Simulation summary

| compound | symmetry | case | experiment | functional | remark | result |
|---|---|---|---|---|---|---|
| BaNi₂Ti₂O₇ | No. 139 | - | - | DFT-PBEsol | not the ground state | lowest zone-center optical phonon frequency (negative if imaginary) -208.1 cm^-1 |
| TiV2Ga3 | Cmmm | -2.4% uniaxial strain along [010] | - | DFT-r2SCAN | - | cell volume per atom 14.2 A^3/atom |
| YAuCuSi₂ | No. 119 | - | - | DFT-r2SCAN | - | ab-plane electron-phonon resistivity at room temperature 12.33 uOhm cm; phonon-limited electrical resistivity ρ_c at room temperature 13.57 uOhm cm; electron-phonon coupling constant λ 0.230; mean free path of electrons at room temperature 16.14 nm |
| Cd₄Al₃GaAs₄O₄ | No. 1 | - | - | DFT-r2SCAN | without LO-TO splitting | highest phonon wavenumber at q = 0 (without LO–TO splitting) 680 cm^-1 |
| CaNiPt₂Al₂ | No. 65 | - | - | MACE-MPA-0 (machine-learned potential) | - | cell volume per atom 17.0 A^3/atom |
| La₂Ni₃Ga | No. 187 | - | - | SevenNet-l3i5 (machine-learned potential) | - | K_0 84 GPa |
| hexagonal close-packed Al | - | - | Al (phase not stated): band gap 0 eV (a metal, no gap) | GW (G0W0 from PBEsol) | - | calculated electronic band gap 0.00 eV |
| LaYCu₂Ga₆ | No. 38 | - | - | BLYP | - | N(E) within ~0.2 eV of E_F 0.319 states/eV per atom |
| ZrAg2Ga | I4/mmm | - | - | DFT-PBEsol | - | orientation-averaged ρλ product 15.29 10⁻¹⁶ Ω m²; resistivity–mean free path product in the basal plane 16.07 10⁻¹⁶ Ω m²; (ρλ)_c 13.95 10⁻¹⁶ Ω m²; Hill-averaged Poisson ratio 0.401; speed of sound (longitudinal, polycrystalline) 4.140 km/s; isotropic aggregate V_S 1.686 km/s |
| Ca3As2P | P-62m | +0.75% uniaxial strain along [0001] | - | SevenNet-0 (machine-learned potential) | - | lowest zone-center optical phonon frequency (negative if imaginary) 72.35 cm^-1 |
| Ca₂RhN₂ | No. 139 | - | - | DFT-HSE06 | doubtful: it includes the strain energy of another functional's geometry | heat of formation -0.52 eV per atom |
| Na2YBiO4 | P2/m | - | - | DFT-HSE06 | - | cell volume per atom 14.4 A^3/atom |
| Sc₃AlAsS₃ | No. 71 | - | - | PET-OMAD-S (machine-learned potential) | - | arithmetic mean of the Voigt and Reuss shear moduli 41.77 GPa; Young's modulus (Voigt–Reuss–Hill average) 107.9 GPa; maximum phonon frequency at Γ (simulation cell) 324.1 cm^-1; mixing enthalpy with respect to I4/mmm Sc₄AsS₃ and I4/mmm Al₄AsS₃ 60.03 meV/atom; Hill-averaged Poisson ratio 0.291; speed of sound (longitudinal, polycrystalline) 6.043 km/s |
| TaV₂CN₂ | No. 8 | - | - | DFT-r2SCAN | - | mass density 9.348 g/cm3; average nearest-neighbor distance ⟨d_NN⟩ 2.071 angstrom; unit cell dimension a 7.362 angstrom; b 2.857 angstrom; c-axis lattice parameter 5.605 angstrom; angle between the a and c axes of the conventional cell 103.3 ° |
| Zn₂Hg₂SeS₃ | No. 1 | - | - | DFT-PBEsol | - | isotropic aggregate V_S 1.623 km/s; Debye temperature from elastic wave velocities 191.8 K |
| Zr₃AlC | No. 221 | in the Ti₃AlC lattice | - | DFT-r2SCAN | - | average nearest-neighbor distance ⟨d_NN⟩ 2.256 angstrom; average Zr-site bond length (2 nearest neighbors) 2.084 angstrom |
| Sb2S2Te | R-3m | +1.5% biaxial strain in the (0001) plane | - | r2SCAN+D4 | - | strain energy 3.613 meV/atom; average in-plane stress (tensile positive) 1.399 GPa |
| Y₂Fe₂BC | No. 74 | - | - | DFT-HSE06 | - | N(E) within ~0.4 eV of E_F 0.413 states/eV per atom; mixing enthalpy with respect to P4/nmm YFeB and P4/nmm YFeC 93.40 meV/atom |
| K₄SiGeSb₄ | No. 23 | - | - | AM05 | - | calculated electronic band gap 0.44 eV |
| In4GaBP6 | C222 | - | - | GW (G0W0 from r2SCAN) | - | calculated minimum vertical band gap 1.364 eV |
| C15 NbCr₂ | No. 227 | - | - | DFT-r2SCAN | - | lowest zone-center optical phonon frequency (negative if imaginary) 197.3 cm^-1 |
| LaAuTe₂ | No. 12 | - | - | MACE-MPA-0 (machine-learned potential) | doubtful: it relaxed to a cell whose proportions differ from the given one's by over 8% | cell volume per atom 36.6 A^3/atom |
| Sn3SSe5 | P3m1 | at 2 GPa | - | rVV10 | - | cell volume per atom 25.1 A^3/atom |
| Ta2BeNb3 | R-3m | - | - | PET-OMat-S (machine-learned potential) | - | K_0 163 GPa |